4H-SiC(0001̄) slab whose top-layer C atoms are each capped with a single H, etch step (*Si)CH3 + H(g) → *Si• + CH4(g) (H• breaking the last C-Si back bond, from the C side; once the site has reacted with 2 H2), 0.98 nm² surface cell by r²SCAN+rVV10 (remark: may include the relief of strain in an etched pit; on the hexagonally stacked one of this polytype's two terraces) => zero-point vibrational energy (ZPVE) correction to the reaction energy, with reactants and products at infinite separation 0.15 eV
amorphous Al₂O₃ with an areal fluorine density of 7.2 atoms/nm², etch step *AlF2 + *O + HF(g) + H2O(g) → *AlF2-F + *O-H + H2O(g), where F is shared with Al (HF splitting its H-F bond over AlF2 and O, with H2O as the proton's relay), Al site starting with two Al–F bonds (1.65, 1.72 Å) and two Al–O bonds (1.79, 1.82 Å), 1.11 nm² periodic cell by r²SCAN+rVV10 (remark: one patch of a glass that a learned potential made; one site of one small amorphous model; other bonds change too; the surface is metastable, as it has a lower form) => zero-point vibrational energy (ZPVE) correction to the reaction energy, with reactants and products at infinite separation 0.11 eV
otherwise clean InN(10-10), reaction Al(CH3)2* → AlCH3* + CH3* (decomposition of an adsorbed fragment; the group's CH3 moves to a surface In atom that is three or more bonds from its site, and its Al atom bonds to a surface N atom that is two bonds from its site) at two bonded surface atoms (In-H and N-Al(CH3)2), 1.61 nm² cell by r²SCAN+rVV10 (remark: the initial surface has a lower form) => ZPE contribution to the reaction energy ΔE 0.00 eV
otherwise H-covered diamond(001)-2×1, reaction CH3* + H* → CH4(g) (recombinative desorption) at the two atoms of one dimer (C-CH3 and C-H), 1.01 nm² cell by r²SCAN+rVV10 => zero-point energy correction to the reaction energy to the separated products -0.18 eV
glassy HfAl₂O₅, reaction Al-O + HCl → Al-Cl + H-O of one molecule with one Al-O bond, at a typical 1.85 Å bond making Al–O–Al angles of 119° and 121°, target Al bonded to 4 O, leaving O to 3 Al by r²SCAN+rVV10 (remark: a learned potential made the glass; other bonds change too; the molecule falls apart with no barrier; includes a lasting rearrangement of the glass) => ΔZPE of reaction (vs. free molecule + bare glass) 0.16 eV
a-SiO₂ with a free-OH surface coverage of 1.4 groups/nm², etch step (*O)3Si(OH) + HF(g) + NH3(g) → (*O)3SiF + H2O(g) + NH3(g) (HF replacing OH, with NH3 as the proton's relay), Si site, reactant r(Si-O) = 1.62, 1.64, 1.64, 1.66 Å, rupture of the 1.62 Å bond, A_cell = 1.45 nm² by r²SCAN+rVV10 (remark: one patch of a glass that a learned potential made; one site of one small amorphous model; other bonds change too; the surface is metastable, as it has a lower form) => zero-point vibrational energy (ZPVE) correction to the reaction energy, with reactants and products at infinite separation 0.03 eV
(2×1)-reconstructed Ge(100) surface with each dimer atom capped by a single H, etch step (*Ge)2(*GeH)Ge(OH) + H2O(g) + NH3(g) → (*Ge)2Ge(OH)2 + *GeH2 + NH3(g) (H2O breaking the Ge-Ge dimer bond, with NH3 as the proton's relay), 1.28 nm² surface cell by r²SCAN+rVV10 (remark: other bonds change too) => zero-point vibrational energy (ZPVE) correction to the reaction energy, with reactants and products at infinite separation -0.01 eV
clean amorphous InGaZnO₄ surface, etch step (*Br)(*O)2ZnBr → the surface without it + ZnBr2(g) (ZnBr2 leaving; once the site has reacted with 2 HBr), at the Zn that starts bonded to O at 1.92, O at 2.03, Br at 2.33 and Br at 2.63 Å, whose 1.92 Å bond breaks, whose 2.03 Å bond breaks, 1.16 nm² cell by r²SCAN+rVV10 (remark: one patch of a glass that a learned potential made; other bonds change too) => zero-point correction to the reaction energy to the separated products -0.02 eV